Simulation summary

| Formula | System | Functional | Remark | Bader charge on N in the ground state [e] | Final-state partial charge on N from Bader analysis, including the charge of the core hole [e] | Gain in QTAIM electron population of the adsorbate due to the core hole (exaggerates the charge transfer) |
|---|---|---|---|---|---|---|
| (0001) face of beta-Si₃N₄ bearing 6.0 NH₂ and 6.0 NH species per square nanometre | N atom (in C2H7NSi; bonded to 2 C and Si) of the adsorbed product of the step N-H* + N-SiH(NMe2)2* → (N)2SiH(NMe2)* + HNMe2 (earlier: SiH(NMe2)3 binds at N-H and loses NMe2 as HNMe2), at a coverage of 0.67/nm² | r2SCAN on r2SCAN+rVV10 geometries | the product may have lower forms | -1.56 | -1.34 | 0.18 |